Calculated properties

Calculations on F6GeLiTl in P312 with DFT-r2SCAN yield an electron band mass of 0.88 m_0.

Calculations on Ba3SrCd2S6 in Cm with DFT-r2SCAN yield an electron band mass of 0.32 m_0.